the bimolecular gas-phase insertion step SiCl2 + TiBr4 → Ti(SiBrCl2)Br3 was studied in transition-state theory with Eckart tunneling on ωB97M-V//ωB97X-D3(BJ) (remark: this method missed its lab check on rates; part of the path wasn't followed, so the barrier may be higher; may be far slower at low pressure), where its log10 of the rate constant in cm³ molecule⁻¹ s⁻¹ (100 °C, high-pressure limit) equals -18.7, its log10 of the rate constant in cm³ molecule⁻¹ s⁻¹ (200 °C, high-pressure limit) equals -17.8, its log10 of the rate constant in cm³ molecule⁻¹ s⁻¹ (300 °C, high-pressure limit) equals -17.2 and its log10 of the rate constant in cm³ molecule⁻¹ s⁻¹ (400 °C, high-pressure limit) equals -16.7. Tetrakis(tert-butoxo)hafnium adsorbed on a full inhibitor layer of (dimethylamino)trimethylsilane (bound by SiMe3(NMe2) + H* → SiC3H9* + C2H7N; 2.8 per nm²), less one molecule per cell, on amorphous SiO2 with 4.1 OH/nm² (1.45 nm² cell) was studied in r2SCAN+rVV10 (remark: one patch of a glass that a learned potential made; the slab has a lower form), where its shortest distance from the molecule's Hf to an inhibitor's H equals 3.03 Å, its height of the precursor's Hf above the undisturbed layer's top heavy atom equals 2.3 Å and its net Bader charge of the adsorbed molecule equals 0.02 e. The 72 In atoms in amorphous In2O3 (defect-free, quenched sample 4) was studied in r2SCAN with semicore states (remark: such values missed their lab check, which had only other elements; a learned potential made the glass), where its mean size of the quadrupole coupling C_Q of ¹¹⁵In (over all) equals 204 MHz, its mean size of the quadrupole coupling C_Q of ¹¹⁵In (over the 30 bonded to 5 O) equals 219 MHz and its mean size of the quadrupole coupling C_Q of ¹¹⁵In (over the 40 bonded to 6 O) equals 196 MHz. inward hopping of N at the W (110) facet (1.8 N atoms/nm², from its most stable site up to 2.15 Å deep to that 2.15 to 4.3 Å deep) was studied in BEEF-vdW + harmonic transition-state theory on rescaled rev-vdW-DF2 geometries and vibrations, where its log10 of the rate constant in s⁻¹ (200 °C) equals -5.0, its log10 of the rate constant in s⁻¹ (300 °C) equals -1.9 and its log10 of the rate constant in s⁻¹ (400 °C) equals 0.3. Within transition-state theory on ωB97M-V//r2SCAN+rVV10, bis(ethylcyclopentadienyl)ruthenium adsorbed on a full inhibitor layer of butylamine (bound by BuNH2 → C4H11N*; 1.7 per nm²) on NH2/NH-terminated amorphous Si3N4 (4.3 NH2/nm², 4.3 NH/nm²) (1.16 nm² cell, gas at 10 Pa) (remark: not checked against measurements; one patch of a glass that a learned potential made; the reference layer relaxed to a lower form; the slab has a lower form; with estimated vibrations) is found to have a log10 of the equilibrium fractional coverage by the intact molecule, ignoring reactions (250 °C) of -2.8. Within PBEsol, the band of the Mo-Cl stretch of Cl bonded to Mo (mixed with the wag of NH2 bonded to Si; 2 modes per cell) at the reacting site after the step N-H* + MoO2Cl2 → N-MoO2Cl* + HCl on Si(100)-(2×1) with coadsorbed NH2 and H (one pair per dimer, all NH2 along one edge of the dimer row) (1.2 nm² cell) (remark: not checked against measurements; the product may have lower forms; rough, from few k-points) is found to have an infrared intensity (per cell, summed over both in-plane directions) of 580 km/mol. Interstitial N in Al (space group Fm-3m) (under 1 bar of N2, if no compound forms) was studied in RPBE on rescaled r2SCAN geometries (remark: the same calculation in r2SCAN missed its lab check on heats of solution; beyond the dilute limit, so only a formal value), where its log10 of the solubility in N atoms per host atom (100 °C) equals 0.3 and its log10 of the solubility in N atoms per host atom (400 °C) equals -1.8. Within HSE06 on r2SCAN geometries, an O atom (bonded to 4 In; 3.52 Å from the defect) at an O vacancy holding one H (charge +1; as H on metal; the missing O was bonded to 3 In; nearest metals In at 2.0 Å, In at 2.1 Å, In at 2.2 Å, In at 3.7 Å and In at 3.7 Å) in amorphous In-Ga oxide (In:Ga = 3:1) (remark: such values missed their lab check; a learned potential made the glass; the sign means little, as η is near 1) is found to have a quadrupole coupling C_Q of ¹⁷O of 2.67 MHz. Tetrakis(dimethylamido)hafnium adsorbed on a full inhibitor layer of pyrrole (bound by pyrrole + OH* → C4H4N* + H2O; 3.3 per nm²) on amorphous HfO2 with 6.7 OH/nm² (1.19 nm² cell) was studied in transition-state theory on rev-vdW-DF2//r2SCAN+rVV10 (remark: not checked against measurements; one patch of a glass that a learned potential made; with estimated vibrations), where its Arrhenius activation energy of molecular desorption (250 °C) equals 0.73 eV, its log10 of the rate constant of molecular desorption in s⁻¹ (150 °C) equals 10.4 and its log10 of the rate constant of molecular desorption in s⁻¹ (250 °C) equals 12.1. The point defect Y_{Ge} in germanium was studied in HSE06, where its distance from the Y atom to its nearest neighbour, Ge (charge 0) equals 2.75 Å, its displacement of the Y atom from the lattice site (charge 0) equals 1.10 Å, its distance from the Y atom to its nearest neighbour, Ge (charge -1) equals 2.79 Å and its displacement of the Y atom from the lattice site (charge -1) equals 1.15 Å. A Si atom (bonded to 1 H at 1.46 Å and 3 O at 1.61 to 1.64 Å; bonded to the added H; 5.1 Å into the amorphous SiO2 from the interface at the Si face (0001) of 4H-SiC) at interstitial H (charge -1; 5.3 Å into the amorphous SiO2 from the interface at the Si face (0001) of 4H-SiC) in a stack of SiO2 (nitrided) on SiC (4H polytype, polar planes) was studied in PBEsol ΔSCF on HSE06 geometries (remark: atoms' shifts narrowly missed their lab check; one small model of the interface; atoms move off their sites; the frozen core made Si's shifts 12% too large in test molecules; includes this model's interface dipole), where its core-level Si 2p binding-energy shift (relative to the mean line inside the 4H-SiC without the defect) equals 0.90 eV, its initial-state part of the Si 2p shift (relative to the mean line inside the 4H-SiC without the defect) equals -0.61 eV and its final-state (screening) part of the Si 2p shift (relative to the mean line inside the 4H-SiC without the defect) equals 1.51 eV. The adsorbed product of the step O-H* + Ti(NMe2)4 → O-Ti(NMe2)3* + HNMe2 on amorphous InGaZnO4 with 6.9 OH groups/nm² (coverage 0.86 per nm²) was studied in r2SCAN on r2SCAN+rVV10 geometries (remark: one small patch, and a learned potential made the glass; the surface is metastable, as it has a lower form; the product may have lower forms), where its shift of the vacuum level by the adsorbate (relative to the adsorbate-free surface) equals -0.29 eV. Within r2SCAN+rVV10, a polar o-phase (Pca21) Hf0.5Zr0.5O2 (011) film with 8 layers of metal ions and vacuum on both sides (polar axis c, Hf and Zr in alternate planes, at -1.5% biaxial strain, with 1 × (OH⁻ added on the positive face and H⁺ added on the negative face) per 36 Å² cell) (remark: not checked against measurements; sensitive to the arrangement of H; the k-mesh can miss a band edge) is found to have an ionisation energy (polarization's positive face) of 6.91 eV, an ionisation energy (polarization's negative face) of 5.98 eV, an electron affinity (polarization's positive face) of 2.77 eV, an electron affinity (polarization's negative face) of 1.84 eV and a calculated band gap (counting any surface states) of 4.14 eV. Within r2SCAN, the point defect Ni_{i} in diniobium nitride (space group P-31m) (remark: not checked against measurements) is found to have a solution energy (against bulk Ni) of 3.07 eV. Al-O bond breaking by H2O2(aq), without O-O scission, in Al2O3 modeled as an AlF2(H2O)-OAl(OH)2(H2O) cluster (3 further explicit waters, etchant at 1 mol/L, a path on which the metal first binds the new group) was studied in ωB97M-V/SMD//B3LYP-D4 (remark: this method missed its lab check; includes the metal's uptake of water; the metal may hold too few waters; forms with a further bridge, which can be much lower, were left out), where its electronic energy of the product complex relative to the separated reactants equals -56.9 kJ/mol. HfOs2 (space group P63/mmc) (r2SCAN structure) was studied in r2SCAN, where its mean Fermi velocity equals 2.85 ×10⁵ m/s.